Task: estimate the ωB97M-V/SMD//B3LYP-D4 with no outer waters result for [MnO₄]⁻ in aqueous solution (tetrahedral, singlet).
Answer: energy of the highest occupied molecular orbital -10.580 eV, LUMO energy (may be a diffuse state) -1.550 eV, ΔE_solv (continuum model) -238.8 kJ/mol and electric dipole moment with respect to the center of mass 0.00 D

Q: What does ωB97M-V/SMD//B3LYP-D4 with no outer waters give for aqueous [Hf(H2PO2)(OH)3(H2O)2] (distorted octahedral, singlet, ligand bound by 1 O; ligand, in any protonation state: hypophosphite)?
A: The energy of the highest occupied molecular orbital is -10.625 eV, the LUMO energy (may be a diffuse state) is 0.668 eV, the ΔE_solv (continuum model) is -170.5 kJ/mol and the dipole moment is 10.33 D.

Task: estimate the ωB97M-V/SMD//B3LYP-D4 with no outer waters result for the neutral complex [Pb(SO₄)(H₂O)₃] in water (distorted seesaw, singlet, ligand bound by 1 sulfuryl O; ligand, in any protonation state: sulfate).
Answer: energy of the highest occupied molecular orbital -10.039 eV, LUMO energy (may be a diffuse state) 0.579 eV, ΔE_solv (continuum model) -275.8 kJ/mol and dipole moment 21.54 D

Task: estimate the ωB97M-V/SMD//B3LYP-D4 with no outer waters result for the [Co(C₅H₈NO₂)(H₂O)₄]⁺ cation in water (octahedral, quartet, ligand bound by 1 amine N and 1 carboxyl O; ligand, in any protonation state: L-prolinate).
Answer: energy of the highest occupied molecular orbital -9.324 eV, LUMO energy (may be a diffuse state) 0.517 eV, ΔE_solv (continuum model) -414.2 kJ/mol and electric dipole moment with respect to the center of mass 19.06 D

Task: estimate the ωB97M-V/SMD//B3LYP-D4 with no outer waters result for [ZrCl(H₂O)₇]³⁺(aq) (dodecahedral, singlet).
Answer: energy of the highest occupied molecular orbital -11.206 eV, LUMO energy (may be a diffuse state) -0.223 eV, ΔE_solv (continuum model) -1944.3 kJ/mol and electric dipole moment with respect to the center of mass 17.39 D

Q: What does ωB97M-V/SMD//B3LYP-D4 with no outer waters give for aqueous-phase [Cu(NH₃)₆]2+ (octahedral, doublet)?
A: The energy of the highest occupied molecular orbital is -9.245 eV, the LUMO energy (may be a diffuse state) is 0.164 eV, the ΔE_solv (continuum model) is -777.2 kJ/mol and the electric dipole moment with respect to the center of mass is 0.18 D.

Q: What does ωB97M-V/SMD//B3LYP-D4 with no outer waters give for aqueous [SrF(OH)(H2O)6] (distorted dodecahedral, singlet)?
A: The energy of the highest occupied molecular orbital is -9.851 eV, the LUMO energy (may be a diffuse state) is 0.425 eV, the ΔE_solv (continuum model) is -199.0 kJ/mol and the dipole moment is 6.96 D.

Q: What does ωB97M-V/SMD//B3LYP-D4 with no outer waters give for the [Sb(OH)₄(H₂O)₂]⁺ cation in water (distorted octahedral, singlet)?
A: The energy of the highest occupied molecular orbital is -11.844 eV, the LUMO energy (may be a diffuse state) is -0.411 eV, the ΔE_solv (continuum model) is -392.1 kJ/mol and the electric dipole moment with respect to the center of mass is 11.77 D.

Task: estimate the ωB97M-V/SMD//B3LYP-D4 with no outer waters result for aqueous [LaCl(OH)(H2O)7]⁺ (capped square antiprismatic, singlet).
Answer: energy of the highest occupied molecular orbital -9.906 eV, LUMO energy (may be a diffuse state) 0.349 eV, ΔE_solv (continuum model) -393.3 kJ/mol and electric dipole moment with respect to the center of mass 12.12 D

Task: estimate the ωB97M-V/SMD//B3LYP-D4 with no outer waters result for [Zn(P₂O₇)(H₂O)₄]²⁻(aq) (octahedral, singlet, ligand bound by 2 phosphoryl O; ligand, in any protonation state: pyrophosphate).
Answer: energy of the highest occupied molecular orbital -9.387 eV, LUMO energy (may be a diffuse state) 0.540 eV, ΔE_solv (continuum model) -1108.4 kJ/mol and electric dipole moment with respect to the center of mass 33.16 D

Task: estimate the ωB97M-V/SMD//B3LYP-D4 with no outer waters result for the neutral complex [GaF₂(OH)(H₂O)₃] in water (octahedral, singlet).
Answer: energy of the highest occupied molecular orbital -10.722 eV, LUMO energy (may be a diffuse state) 0.426 eV, ΔE_solv (continuum model) -212.0 kJ/mol and dipole moment 14.13 D

Task: estimate the ωB97M-V/SMD//B3LYP-D4 with no outer waters result for aqueous-phase [Ru(C₂H₃O₃)(H₂O)₄]2+ (octahedral, doublet, ligand bound by 1 alcohol OH and 1 carboxyl O, protonated at coordinated alcohol O; ligand, in any protonation state: glycolate).
Answer: energy of the highest occupied molecular orbital -10.209 eV, LUMO energy (may be a diffuse state) -1.502 eV, ΔE_solv (continuum model) -1049.6 kJ/mol and electric dipole moment with respect to the center of mass 19.68 D

Task: estimate the ωB97M-V/SMD//B3LYP-D4 with no outer waters result for aqueous [Au(OH)4]⁻ (square planar, singlet).
Answer: energy of the highest occupied molecular orbital -9.711 eV, LUMO energy (may be a diffuse state) 0.301 eV, ΔE_solv (continuum model) -293.2 kJ/mol and electric dipole moment with respect to the center of mass 5.33 D

Task: estimate the ωB97M-V/SMD//B3LYP-D4 with no outer waters result for the neutral complex [Cd(H₂O₂)(OH)₂(H₂O)₂] in water (distorted square pyramidal, singlet, ligand bound by 1 OH, protonated at O and coordinated O; ligand, in any protonation state: peroxide).
Answer: energy of the highest occupied molecular orbital -10.008 eV, LUMO energy (may be a diffuse state) 0.468 eV, ΔE_solv (continuum model) -195.0 kJ/mol and dipole moment 15.49 D

Q: What does ωB97M-V/SMD//B3LYP-D4 with no outer waters give for aqueous-phase [Co(C₃H₃NS)(H₂O)₅]2+ (octahedral, quartet, ligand bound by 1 ring N; ligand, in any protonation state: thiazole)?
A: The energy of the highest occupied molecular orbital is -9.835 eV, the LUMO energy (may be a diffuse state) is 0.385 eV, the ΔE_solv (continuum model) is -847.4 kJ/mol and the electric dipole moment with respect to the center of mass is 14.01 D.

Q: What does ωB97M-V/SMD//B3LYP-D4 with no outer waters give for aqueous [In(CH4N2O)(H2O)5]³⁺ (octahedral, singlet, ligand bound by 1 carbonyl O; ligand, in any protonation state: urea)?
A: The energy of the highest occupied molecular orbital is -10.643 eV, the LUMO energy (may be a diffuse state) is -0.174 eV, the ΔE_solv (continuum model) is -1834.5 kJ/mol and the electric dipole moment with respect to the center of mass is 9.44 D.

Task: estimate the ωB97M-V/SMD//B3LYP-D4 with no outer waters result for aqueous-phase [Sn(OH)₂(H₂O)₄]2+ (octahedral, singlet).
Answer: energy of the highest occupied molecular orbital -11.912 eV, LUMO energy (may be a diffuse state) -0.281 eV, ΔE_solv (continuum model) -985.7 kJ/mol and electric dipole moment with respect to the center of mass 7.34 D

Task: estimate the ωB97M-V/SMD//B3LYP-D4 with no outer waters result for aqueous [TiCl3(H2O)3]⁺ (octahedral, singlet).
Answer: energy of the highest occupied molecular orbital -11.079 eV, LUMO energy (may be a diffuse state) -1.741 eV, ΔE_solv (continuum model) -384.5 kJ/mol and electric dipole moment with respect to the center of mass 18.20 D

Q: What does ωB97M-V/SMD//B3LYP-D4 with no outer waters give for the [In(C₂H₂O₂S)(H₂O)₄]⁺ cation in water (distorted octahedral, singlet, ligand bound by 1 carboxyl O and 1 thiol S; ligand, in any protonation state: thioglycolate)?
A: The energy of the highest occupied molecular orbital is -8.842 eV, the LUMO energy (may be a diffuse state) is 0.059 eV, the ΔE_solv (continuum model) is -490.3 kJ/mol and the electric dipole moment with respect to the center of mass is 23.92 D.

Task: estimate the ωB97M-V/SMD//B3LYP-D4 with no outer waters result for [GaF₄(H₂O)₂]⁻ in aqueous solution (octahedral, singlet).
Answer: energy of the highest occupied molecular orbital -11.755 eV, LUMO energy (may be a diffuse state) 0.581 eV, ΔE_solv (continuum model) -389.4 kJ/mol and electric dipole moment with respect to the center of mass 14.26 D

Q: What does ωB97M-V/SMD//B3LYP-D4 with no outer waters give for aqueous C2HF3O2 (singlet, protonated at carboxyl O; ligand, in any protonation state: trifluoroacetate)?
A: The energy of the highest occupied molecular orbital is -11.565 eV, the LUMO energy (may be a diffuse state) is 0.898 eV, the ΔE_solv (continuum model) is -18.6 kJ/mol and the dipole moment is 3.32 D.

Q: What does ωB97M-V/SMD//B3LYP-D4 with no outer waters give for the neutral complex [TiO(HPO₄)(H₂O)₄] in water (distorted octahedral, singlet, ligand bound by 1 phosphoryl O, protonated at phosphoryl O; ligand, in any protonation state: phosphate)?
A: The energy of the highest occupied molecular orbital is -10.269 eV, the LUMO energy (may be a diffuse state) is 0.447 eV, the ΔE_solv (continuum model) is -329.8 kJ/mol and the dipole moment is 26.60 D.

Q: What does ωB97M-V/SMD//B3LYP-D4 with no outer waters give for aqueous [Co(C4H4O6)(H2O)3] (octahedral, quartet, ligand bound by 1 alcohol OH and 2 carboxyl O, protonated at alcohol O and coordinated alcohol O; ligand, in any protonation state: L-tartrate)?
A: The energy of the highest occupied molecular orbital is -9.666 eV, the LUMO energy (may be a diffuse state) is 0.550 eV, the ΔE_solv (continuum model) is -300.2 kJ/mol and the dipole moment is 25.73 D.

Q: What does ωB97M-V/SMD//B3LYP-D4 with no outer waters give for the neutral complex [Hf(C₂O₄)(OH)₂(H₂O)₃] in water (pentagonal bipyramidal, singlet, ligand bound by 2 carboxyl O; ligand, in any protonation state: oxalate)?
A: The energy of the highest occupied molecular orbital is -9.993 eV, the LUMO energy (may be a diffuse state) is 0.581 eV, the ΔE_solv (continuum model) is -294.0 kJ/mol and the dipole moment is 24.09 D.